{"formula": "oxygen vacancy (V_O) close to the interface between amorphous HfO2 and amorphous In3GaZn2O8", "case": "layer: amorphous HfO2, distance from interface 2: 4.3 Å, bonded atoms: 3 Hf", "xc": "HISS", "remark": "one site in one model; shallow levels aren't counted; a lower structure may be missing", "stable charge state q for any E_F in the a-In3GaZn2O8 gap [e]": 2}
{"formula": "germanium dangling bond with two Si back-bonds and one Ge back-bond near the SiO2/Si0.25Ge0.75(001) interface, Si0.25Ge0.75 relaxed", "case": "1.4 Å into the Si0.25Ge0.75 from interface 1, total charge +1, reaction: Ge-H + H on an anion → bare Ge + H2", "xc": "r2SCAN", "remark": "one path at one site in one model; the reactants have a lower arrangement; the same calculation in HSE06 missed its lab check", "initial-state energy relative to an isolated neutral dangling bond, gas-phase H2 and a hole at the valence-band maximum of Si0.25Ge0.75 [eV]": 0.72}
{"formula": "bare TiN(100) surface", "case": "tricarbonyl(2,3-dimethylbutadiene)ruthenium adsorbed on a full inhibitor layer of trimethoxy(propyl)silane (bound by Si(nPr)(OMe)3 → SiC5H13O2* + CH3O*; 1.7 per nm²), less one molecule per cell,, slab cell with a surface area of 1.78 nm²", "xc": "transition-state theory on rev-vdW-DF2//r²SCAN+rVV10", "remark": "not checked against measurements; with estimated vibrations", "Arrhenius activation energy for molecular desorption (250 °C) [eV]": 1.18, "base-10 logarithm of the rate constant for desorption of the intact molecule in s⁻¹ at 150 °C": 6.3, "base-10 logarithm of the rate constant for desorption of the intact molecule in s⁻¹ at 250 °C": 9.0, "base-10 logarithm of the rate constant for desorption of the intact molecule in s⁻¹ at 350 °C": 10.8}
{"formula": "clean Pt(111) single-crystal surface", "case": "ordered monolayer of the thiol C18H38S (R-SH → RS* + ½ H2, R = octadecyl)", "xc": "BEEF-vdW on rev-vdW-DF2 geometries", "remark": "this kind of calculation missed its lab check", "grafting density σ with minimum energy per molecule (σ = 3.75, 4.28 or 5) [molecules/nm²]": 3.75}